Calculated properties

According to PBEsol, rhombohedral Mg1 S4 Se1 Zn4 (No. 160) has a harmonic average of the effective mass of holes over crystal directions of 0.524 mₑ.
According to LDA, zircon-type ScPO4 (ε_biax = +1% in the (001) plane, all other strains zero) (remark: doubtful) has a harmonic average of the effective mass of holes over crystal directions of 2.268 mₑ.
According to PBEsol, CdSnGe2O7 (C2) (+1% uniaxial strain along [100]) has a harmonic average of the effective mass of holes over crystal directions of 2.502 mₑ, a ΔE vs. the undeformed cell of 0.451 meV atom⁻¹ and a uniaxial stress (tension positive) of 1.229 GPa.
At the PBE level, monoclinic Al1 Cd1 Cl1 S2 (No. 10) (keeping the CdScS2Cl lattice) (remark: doubtful) shows a harmonic average of the effective mass of holes over crystal directions of 1.165 mₑ.
At the LDA level, HgZn3S4 (P3m1) shows a harmonic average of the effective mass of holes over crystal directions of 0.339 mₑ.
According to GLLB-SC, TiMoN2O2 (C2/m) (-0.5% biaxial strain in the (010) plane) (remark: doubtful) has a harmonic average of the effective mass of holes over crystal directions of 2.115 mₑ.
At the r²SCAN level, cubic Cu2 S1 (No. 224) shows a harmonic average of the effective mass of holes over crystal directions of 0.564 mₑ, a G_VRH of 1.80 GPa, a VRH Young's modulus of 5.35 GPa, a C11 of 73.80 GPa and a C12 of 70.29 GPa. As measured, Cu2 S1 (γ) has a hole mass of 0.58 m_e (single crystal, 300 K, thermoelectric power).
At the PBE level, CuBiNb2O6 (Pmm2) (remark: doubtful: the gap is so narrow that the bands may be inverted) shows a harmonic average of the effective mass of holes over crystal directions of 0.774 mₑ.
According to PBEsol, trigonal Cd1 Mg1 O6 Zn4 (No. 156) ([1-100] axis strained uniaxially by +1.5%) (remark: doubtful: the gap is so narrow that the bands may be inverted) has a harmonic average of the effective mass of holes over crystal directions of 0.532 mₑ.
At the PBEsol level, rhombohedral Li2 Nb1 O6 Ta1 (No. 148) ([1-100] axis strained uniaxially by -1%) (remark: doubtful) shows a harmonic average of the effective mass of holes over crystal directions of 1.737 mₑ.
According to PBEsol, tetragonal Al1 Hf2 O8 V1 (No. 82) has a harmonic average of the effective mass of holes over crystal directions of 2.813 mₑ.
According to PBE+D3(BJ), monoclinic ordered Ge1.5Si1.5N4 (No. 5) (ε_biax = +2.4% in the (010) plane, all other strains zero) (remark: doubtful) has a harmonic average of the effective mass of holes over crystal directions of 1.408 mₑ.
At the LDA level, HfSeS (P-3m1) (+3% biaxial strain in the (0001) plane, other dimensions held) shows a harmonic average of the effective mass of holes over crystal directions of 0.250 mₑ, a ΔE vs. the undeformed cell of 16.78 meV atom⁻¹ and an average in-plane normal stress (+ tensile, − compressive) of 4.162 GPa.
At the LDA level, CaSn2CdO4 (Pm) (at 1.5 GPa) (remark: doubtful) shows a harmonic average of the effective mass of holes over crystal directions of 1.810 mₑ.
According to r²SCAN, trigonal Al2 In1 N4 Sc1 (No. 156) (+2% biaxial strain parallel to (10-10)) has a harmonic average of the effective mass of holes over crystal directions of 0.796 mₑ, a ΔE vs. the undeformed cell of 9.418 meV atom⁻¹ and an average in-plane normal stress (+ tensile, − compressive) of 5.885 GPa.
At the PBE level, a two-dimensional crystal of Cl2 Zn1 shows a harmonic average of the effective mass of holes over crystal directions of 1.126 mₑ and a mean 2D Young's modulus of 30.42 N/m.
According to PBEsol, w-BN (P63mc) (+1.5% uniaxial strain along [0001]) has a harmonic average of the effective mass of holes over crystal directions of 0.686 mₑ.
According to r²SCAN+D3(BJ), CuAu-ordered GaAs0.5P0.5 (-1.5% biaxial strain parallel to (001)) has a harmonic average of the effective mass of holes over crystal directions of 0.183 mₑ, a ΔE vs. the undeformed cell of 4.339 meV atom⁻¹ and an average in-plane normal stress (+ tensile, − compressive) of -2.202 GPa.
At the PBE level, KScF4 (I-4m2) shows a harmonic average of the effective mass of holes over crystal directions of 3.801 mₑ.
According to AM05, rhombohedral ordered Mg0.5Zn0.5O (No. 160) (remark: doubtful) has a harmonic average of the effective mass of holes over crystal directions of 0.715 mₑ.
According to r²SCAN, orthorhombic ordered PbS0.5Te0.5 (No. 25) (remark: doubtful) has a harmonic average of the effective mass of holes over crystal directions of 0.145 mₑ.
According to r²SCAN, GeSiO4 (Imm2) (at 7.5 GPa) has a harmonic average of the effective mass of holes over crystal directions of 1.944 mₑ.
According to PBE, trigonal Al1 In1 N3 Sc1 (No. 156) (ε_biax = -2.25% in the (10-10) plane, all other strains zero) has a harmonic average of the effective mass of holes over crystal directions of 0.681 mₑ.
At the LDA level, monoclinic ordered GeS0.125Se0.875 (No. 8) (+0.8% biaxial strain parallel to (001)) (remark: doubtful) shows a harmonic average of the effective mass of holes over crystal directions of 0.446 mₑ.